DFT results

formula  symmetry  functional  result
tetragonal gadolinium tungsten oxide (Gd2W2O7)  #88  r2SCAN+U  square root of the per-axis mean-square displacement (MSD) of Gd at 298 K 0.078 Å; square root of the per-axis mean-square displacement (MSD) of W at 298 K 0.053 Å; square root of the per-axis mean-square displacement (MSD) of O at 298 K 0.078 Å
orthorhombic bismuth scandium oxide (BiScO3)  #62  r2SCAN meta-GGA  square root of the per-axis mean-square displacement (MSD) of Bi at 298 K 0.084 Å; square root of the per-axis mean-square displacement (MSD) of Sc at 298 K 0.069 Å; square root of the per-axis mean-square displacement (MSD) of O at 298 K 0.091 Å
orthorhombic CsEuSiS4  #19  r2SCAN+rVV10  square root of the per-axis mean-square displacement (MSD) of Cs at 298 K 0.166 Å; square root of the per-axis mean-square displacement (MSD) of Eu at 298 K 0.110 Å; square root of the per-axis mean-square displacement (MSD) of Si at 298 K 0.106 Å; square root of the per-axis mean-square displacement (MSD) of S at 298 K 0.120 Å
rhombohedral SrGeF  #166  r2SCAN meta-GGA  square root of the per-axis mean-square displacement (MSD) of Sr at 298 K 0.093 Å; square root of the per-axis mean-square displacement (MSD) of Ge at 298 K 0.087 Å; square root of the per-axis mean-square displacement (MSD) of F at 298 K 0.107 Å
orthorhombic lanthanum silver aluminum telluride (La2AgAlTe5)  #36  r2SCAN+rVV10  square root of the per-axis mean-square displacement (MSD) of Ag at 298 K 0.208 Å; square root of the per-axis mean-square displacement (MSD) of La at 298 K 0.107 Å; square root of the per-axis mean-square displacement (MSD) of Al at 298 K 0.113 Å; square root of the per-axis mean-square displacement (MSD) of Te at 298 K 0.111 Å
tetragonal silver magnesium aluminum selenide (AgMg2AlSe4)  #121  r2SCAN+rVV10  square root of the per-axis mean-square displacement (MSD) of Ag at 298 K 0.171 Å; square root of the per-axis mean-square displacement (MSD) of Mg at 298 K 0.127 Å; square root of the per-axis mean-square displacement (MSD) of Al at 298 K 0.109 Å; square root of the per-axis mean-square displacement (MSD) of Se at 298 K 0.118 Å
tetragonal calcium magnesium nickel oxide (CaMg6NiO8)  #123  r2SCAN+U  square root of the per-axis mean-square displacement (MSD) of Ca at 298 K 0.057 Å; square root of the per-axis mean-square displacement (MSD) of Mg at 298 K 0.068 Å; square root of the per-axis mean-square displacement (MSD) of Ni at 298 K 0.063 Å; square root of the per-axis mean-square displacement (MSD) of O at 298 K 0.068 Å
trigonal SrGe4O9  #150  r2SCAN meta-GGA  square root of the per-axis mean-square displacement (MSD) of Sr at 298 K 0.122 Å; square root of the per-axis mean-square displacement (MSD) of Ge at 298 K 0.071 Å; square root of the per-axis mean-square displacement (MSD) of O at 298 K 0.092 Å
monoclinic CaH2P2O7  #15  r2SCAN meta-GGA  square root of the per-axis mean-square displacement (MSD) of Ca at 298 K 0.095 Å; square root of the per-axis mean-square displacement (MSD) of H at 298 K 0.156 Å; square root of the per-axis mean-square displacement (MSD) of P at 298 K 0.092 Å; square root of the per-axis mean-square displacement (MSD) of O at 298 K 0.120 Å
monoclinic LiBaB3S6  #9  r2SCAN meta-GGA  square root of the per-axis mean-square displacement (MSD) of Li at 298 K 0.169 Å; square root of the per-axis mean-square displacement (MSD) of Ba at 298 K 0.140 Å; square root of the per-axis mean-square displacement (MSD) of B at 298 K 0.135 Å; square root of the per-axis mean-square displacement (MSD) of S at 298 K 0.158 Å
orthorhombic copper indium hafnium sulfide (CuInHfS4)  #74  r2SCAN meta-GGA  square root of the per-axis mean-square displacement (MSD) of Cu at 298 K 0.114 Å; square root of the per-axis mean-square displacement (MSD) of In at 298 K 0.105 Å; square root of the per-axis mean-square displacement (MSD) of Hf at 298 K 0.096 Å; square root of the per-axis mean-square displacement (MSD) of S at 298 K 0.089 Å
trigonal SrAlGeH  #156  r2SCAN meta-GGA  square root of the per-axis mean-square displacement (MSD) of Sr at 298 K 0.097 Å; square root of the per-axis mean-square displacement (MSD) of Al at 298 K 0.088 Å; square root of the per-axis mean-square displacement (MSD) of Ge at 298 K 0.091 Å; square root of the per-axis mean-square displacement (MSD) of H at 298 K 0.151 Å
cubic barium yttrium iridium oxide (Ba2YIrO6)  #225  r2SCAN meta-GGA  square root of the per-axis mean-square displacement (MSD) of Ba at 298 K 0.086 Å; square root of the per-axis mean-square displacement (MSD) of Y at 298 K 0.059 Å; square root of the per-axis mean-square displacement (MSD) of Ir at 298 K 0.051 Å; square root of the per-axis mean-square displacement (MSD) of O at 298 K 0.092 Å
NaFeGe2O6 pyroxene  -  r2SCAN+U  square root of the per-axis mean-square displacement (MSD) of Na at 298 K 0.120 Å; square root of the per-axis mean-square displacement (MSD) of Fe at 298 K 0.071 Å; square root of the per-axis mean-square displacement (MSD) of Ge at 298 K 0.069 Å; square root of the per-axis mean-square displacement (MSD) of O at 298 K 0.094 Å
monoclinic SnCl2·2H2O  #14  r2SCAN+rVV10  square root of the per-axis mean-square displacement (MSD) of Sn at 298 K 0.153 Å; square root of the per-axis mean-square displacement (MSD) of O at 298 K 0.152 Å; square root of the per-axis mean-square displacement (MSD) of H at 298 K 0.202 Å; square root of the per-axis mean-square displacement (MSD) of Cl at 298 K 0.163 Å
trigonal barium iron tungsten oxide (Ba3Fe2WO9)  #164  r2SCAN+U  square root of the per-axis mean-square displacement (MSD) of Ba at 298 K 0.074 Å; square root of the per-axis mean-square displacement (MSD) of Fe at 298 K 0.070 Å; square root of the per-axis mean-square displacement (MSD) of W at 298 K 0.054 Å; square root of the per-axis mean-square displacement (MSD) of O at 298 K 0.083 Å
rhombohedral cadmium palladium fluoride (CdPdF6)  #148  r2SCAN meta-GGA  square root of the per-axis mean-square displacement (MSD) of Cd at 298 K 0.124 Å; square root of the per-axis mean-square displacement (MSD) of Pd at 298 K 0.106 Å; square root of the per-axis mean-square displacement (MSD) of F at 298 K 0.147 Å
tetragonal barium hafnium nitride (BaHfN2)  #129  r2SCAN meta-GGA  square root of the per-axis mean-square displacement (MSD) of Ba at 298 K 0.093 Å; square root of the per-axis mean-square displacement (MSD) of Hf at 298 K 0.061 Å; square root of the per-axis mean-square displacement (MSD) of N at 298 K 0.091 Å
orthorhombic copper tin iridium sulfide (CuSnIrS4)  #74  r2SCAN meta-GGA  square root of the per-axis mean-square displacement (MSD) of Cu at 298 K 0.111 Å; square root of the per-axis mean-square displacement (MSD) of Sn at 298 K 0.077 Å; square root of the per-axis mean-square displacement (MSD) of Ir at 298 K 0.060 Å; square root of the per-axis mean-square displacement (MSD) of S at 298 K 0.073 Å
tetragonal scandium molybdenum oxide (Sc2MoO6)  #136  r2SCAN meta-GGA  square root of the per-axis mean-square displacement (MSD) of Sc at 298 K 0.080 Å; square root of the per-axis mean-square displacement (MSD) of Mo at 298 K 0.069 Å; square root of the per-axis mean-square displacement (MSD) of O at 298 K 0.078 Å
BaMgSnSb2  Cmc21  r2SCAN+rVV10  square root of the per-axis mean-square displacement (MSD) of Ba at 298 K 0.122 Å; square root of the per-axis mean-square displacement (MSD) of Mg at 298 K 0.123 Å; square root of the per-axis mean-square displacement (MSD) of Sn at 298 K 0.122 Å; square root of the per-axis mean-square displacement (MSD) of Sb at 298 K 0.115 Å
orthorhombic barium gadolinium iron oxide (BaGdFe2O5)  #51  r2SCAN+U  square root of the per-axis mean-square displacement (MSD) of Ba at 298 K 0.091 Å; square root of the per-axis mean-square displacement (MSD) of Gd at 298 K 0.073 Å; square root of the per-axis mean-square displacement (MSD) of Fe at 298 K 0.068 Å; square root of the per-axis mean-square displacement (MSD) of O at 298 K 0.090 Å
ZnMnTeO6  P-31c  r2SCAN+U  square root of the per-axis mean-square displacement (MSD) of Zn at 298 K 0.085 Å; square root of the per-axis mean-square displacement (MSD) of Mn at 298 K 0.059 Å; square root of the per-axis mean-square displacement (MSD) of Te at 298 K 0.057 Å; square root of the per-axis mean-square displacement (MSD) of O at 298 K 0.073 Å
half-Heusler TiFeSb  -  r2SCAN meta-GGA  square root of the per-axis mean-square displacement (MSD) of Ti at 298 K 0.077 Å; square root of the per-axis mean-square displacement (MSD) of Fe at 298 K 0.069 Å; square root of the per-axis mean-square displacement (MSD) of Sb at 298 K 0.068 Å